Calculated properties

Crystal	Space group	Theory	Result
Cu8Zn	I4/mmm	r²SCAN	NN Cu–Cu separation 2.52 Å; Cu–Zn nearest-neighbor distance 2.55 Å
triclinic C10H5ClF2N2OS	P-1	r2SCAN+rVV10	C–Cl nearest-neighbor distance 1.71 Å; C–S nearest-neighbor distance 1.74 Å
tetragonal Y2Au2Pb	P42/mnm	r²SCAN	NN Au–Au separation 2.84 Å; Y–Au nearest-neighbor distance 2.96 Å; Au–Pb nearest-neighbor distance 3.16 Å
L10 PtZn	-	r²SCAN	Pt–Zn nearest-neighbor distance 2.64 Å
tetragonal V3Zn2	I4/mmm	r²SCAN	NN V–V separation 2.56 Å; NN Zn–Zn separation 2.56 Å
monoclinic Sn5S2I6	C2/m	r2SCAN+rVV10	Sn–S nearest-neighbor distance 2.62 Å; Sn–I nearest-neighbor distance 3.13 Å
monoclinic CaLaIrGe2	C2/m	r²SCAN	Ir–Ge nearest-neighbor distance 2.50 Å; Ca–Ge nearest-neighbor distance 3.07 Å; La–Ir nearest-neighbor distance 3.08 Å
tetragonal Sm3Si6N11	P4bm	r²SCAN	Si–N nearest-neighbor distance 1.68 Å; Sm–N nearest-neighbor distance 2.42 Å
monoclinic Cu3TiO4	P2/m	r2SCAN+U	Cu–O nearest-neighbor distance 1.79 Å; Ti–O nearest-neighbor distance 1.94 Å
CoMnFeO4	P4122	r2SCAN+U	Mn–O nearest-neighbor distance 1.94 Å; Co–O nearest-neighbor distance 1.96 Å; Fe–O nearest-neighbor distance 1.98 Å
orthorhombic AlAsS4	P222	r2SCAN+rVV10	As–S nearest-neighbor distance 2.18 Å; Al–S nearest-neighbor distance 2.26 Å
ZrW2Mn9	R-3m	r²SCAN	NN Mn–Mn separation 2.38 Å; W–Mn nearest-neighbor distance 2.80 Å; Zr–Mn nearest-neighbor distance 2.84 Å
monoclinic Th2OsZn	P21/m	r²SCAN	Os–Zn nearest-neighbor distance 2.86 Å; Th–Os nearest-neighbor distance 2.86 Å
Ba4GeP4	P42/nmc	r2SCAN+rVV10	Ge–P nearest-neighbor distance 2.39 Å; Ba–Ge nearest-neighbor distance 3.26 Å
orthorhombic Na2LiAlSb2	Ibam	r2SCAN+rVV10	Al–Sb nearest-neighbor distance 2.72 Å; Li–Sb nearest-neighbor distance 2.84 Å; Na–Sb nearest-neighbor distance 3.18 Å
Fr2MnVS4	C2/c	r2SCAN+rVV10	V–S nearest-neighbor distance 2.20 Å; Mn–S nearest-neighbor distance 2.35 Å; Fr–S nearest-neighbor distance 3.55 Å